## Al on In's site with added F near the interface of amorphous HfO2 on amorphous In2O3, 3.0 Å into the amorphous In2O3 from interface 1
r2SCAN meta-GGA results
remark: one site in one model; a metastable level in HSE06; the glass itself may hold the carrier; involves a charge at which the stack's own anions bond to each other; the same calculation in HSE06 missed its lab check
ε(+1/0) − E$_{VBM}$, a-In$_{2}$O$_{3}$: 0.87 eV